Calculated properties

* amorphous InGaZnO₄ generated with a cooling rate of 3 K/ps, In atom (neighbours O at 2.05, 2.11, 2.13, 2.17, 2.42 and 2.43 Å; nearest metal Ga at 3.10 Å; 5.82 Å from the defect) at an O vacancy holding one H (charge 0; as H on metal; the missing O was bonded to 2 In, 1 Ga and 1 Zn; nearest metals Zn at 1.9 Å, Ga at 1.9 Å, In at 2.0 Å, In at 2.4 Å and Zn at 3.2 Å): LAK on r²SCAN geometries (remark: not checked against measurements; a learned potential made the glass; it may ionize in a larger cell; the isotropic part lacks core polarization; this form is never the stable one in HSE06) A_iso(¹¹⁵In) 57.9 MHz, ¹¹⁵In hyperfine coupling tensor principal component (smallest in magnitude) 54.2 MHz, middle eigenvalue of the In-115 hyperfine matrix (ordered by magnitude) 54.7 MHz, principal hyperfine parameter Aii of ¹¹⁵In (largest in magnitude) 64.6 MHz